First-principles data

## Pb7S5SeTe (Cm, monoclinic), Se_S⁰ (site 3 of 5), 42-atom cell
HSE06 results
average outward breathing displacement of the defect's nearest neighbours: 0.058 Å
maximum host-atom displacement Δr_max: 0.059 Å

## Pb3Cd3S5Se (P1), neutral Cd-on-Pb antisite (site 2 of 3), 24-atom cell
r²SCAN results
average outward breathing displacement of the defect's nearest neighbours: -0.136 Å
maximum host-atom displacement Δr_max: 0.482 Å

## NaMnCl3 (R-3, rhombohedral), v_Cl⁰, 30-atom cell
PBEsol results
average outward breathing displacement of the defect's nearest neighbours: 0.298 Å
maximum host-atom displacement Δr_max: 0.506 Å

## SnGe3Si (Imm2, orthorhombic), Si_Ge⁰ (site 3 of 6), 30-atom cell
r²SCAN results
average outward breathing displacement of the defect's nearest neighbours: -0.036 Å
maximum host-atom displacement Δr_max: 0.037 Å

## MnAu2Ga (Pmmm, orthorhombic), v_Au⁰ (site 2 of 2), 32-atom cell
r²SCAN results
average outward breathing displacement of the defect's nearest neighbours: -0.068 Å
maximum host-atom displacement Δr_max: 0.309 Å

## SrCa2Zn2Ga2 (R-3m, rhombohedral), v_Zn⁰, 28-atom cell
r²SCAN results
average outward breathing displacement of the defect's nearest neighbours: 0.166 Å
maximum host-atom displacement Δr_max: 0.209 Å

## BeZn5S3Se3 (Cm, monoclinic), v_S⁰ (site 2 of 3), 36-atom cell
HSE06 results
average outward breathing displacement of the defect's nearest neighbours: -0.170 Å
maximum host-atom displacement Δr_max: 0.590 Å

## half-Heusler LiZnAs (F-43m), neutral As vacancy, 48-atom cell
r²SCAN results
average outward breathing displacement of the defect's nearest neighbours: -0.133 Å
maximum host-atom displacement Δr_max: 0.369 Å

## Ag4Br3I (I-42m, tetragonal), v_I⁰, 32-atom cell
r²SCAN results
remark: doubtful: the cell, or its vacuum, may be too small for this result
average outward breathing displacement of the defect's nearest neighbours: 1.264 Å
maximum host-atom displacement Δr_max: 1.335 Å

## Ti2SbS (R3m, rhombohedral), v_Sb⁰, 52-atom cell
r²SCAN results
average outward breathing displacement of the defect's nearest neighbours: 0.094 Å
maximum host-atom displacement Δr_max: 0.213 Å

## HfZrSn2S8 (C2/m), neutral S vacancy (next to 1 Hf, 1 Sn and 1 Zr), 24-atom cell
r²SCAN results
average outward breathing displacement of the defect's nearest neighbours: 0.148 Å
maximum host-atom displacement Δr_max: 0.487 Å

## Nb14MoIn (P4/mmm, tetragonal), v_Nb⁰ (site 1 of 5), 32-atom cell
r²SCAN results
average outward breathing displacement of the defect's nearest neighbours: -0.073 Å
maximum host-atom displacement Δr_max: 0.073 Å

## TiCu2Al (P63/mmc), neutral Ti-on-Al antisite, 32-atom cell
r²SCAN results
average outward breathing displacement of the defect's nearest neighbours: 0.015 Å
maximum host-atom displacement Δr_max: 0.042 Å

## MgPd4Zn3 (P4/mmm, tetragonal), v_Mg⁰, 32-atom cell
r²SCAN results
average outward breathing displacement of the defect's nearest neighbours: -0.046 Å
maximum host-atom displacement Δr_max: 0.059 Å

## TaOCl2Br (C2/m, monoclinic), v_O⁰, 30-atom cell
r2SCAN+D3(BJ) results
average outward breathing displacement of the defect's nearest neighbours: 0.077 Å
maximum host-atom displacement Δr_max: 0.241 Å

## ScIrAu2 (P4/mmm), neutral Au-on-Ir antisite, 32-atom cell
r²SCAN results
average outward breathing displacement of the defect's nearest neighbours: 0.045 Å
maximum host-atom displacement Δr_max: 0.094 Å

## Hf4GaN2 (P2_1/m, monoclinic), N_Ga⁰, 28-atom cell
r²SCAN results
average outward breathing displacement of the defect's nearest neighbours: -0.167 Å
maximum host-atom displacement Δr_max: 0.257 Å

## CsSrF3 (R-3c, rhombohedral), v_F⁰, 30-atom cell
r²SCAN results
average outward breathing displacement of the defect's nearest neighbours: -0.011 Å
maximum host-atom displacement Δr_max: 0.223 Å

## PtCuAl2 (Fm-3m, cubic), Pt_Cu⁰, 32-atom cell
r²SCAN results
average outward breathing displacement of the defect's nearest neighbours: 0.015 Å
maximum host-atom displacement Δr_max: 0.046 Å

## Sc2Rh5P2 (P4/mmm, tetragonal), P_Rh⁰ (14-fold site), 36-atom cell
r²SCAN results
average outward breathing displacement of the defect's nearest neighbours: 0.009 Å
maximum host-atom displacement Δr_max: 0.064 Å

## BaCa3Al8 (R3m), neutral Al vacancy (site 3 of 4), 48-atom cell
r²SCAN results
average outward breathing displacement of the defect's nearest neighbours: 0.096 Å
maximum host-atom displacement Δr_max: 0.180 Å

## CdZnSeTe (I2_12_12_1, orthorhombic), v_Te⁰ (site 1 of 2), 32-atom cell
HSE06 results
average outward breathing displacement of the defect's nearest neighbours: -0.245 Å
maximum host-atom displacement Δr_max: 0.868 Å

## RhNi (I4_1/amd, tetragonal), v_Rh⁰, 36-atom cell
r²SCAN results
average outward breathing displacement of the defect's nearest neighbours: -0.042 Å
maximum host-atom displacement Δr_max: 0.056 Å

## Nb4AgSnC2 (P-6m2, hexagonal), v_Ag⁰, 32-atom cell
r²SCAN results
average outward breathing displacement of the defect's nearest neighbours: -0.012 Å
maximum host-atom displacement Δr_max: 0.053 Å